DFT results

According to r2SCAN + T-matrix and Boltzmann transport, O_i in β-silicon nitride (P63/m, #176) (defect charge q = 0, n_def = 1 × 10^20 cm^-3, orientation-averaged) (remark: this method missed its lab check; this method makes the pure crystal's conductivity far too high) has an increase in thermal resistivity at 300 K of 2.5 m K/kW.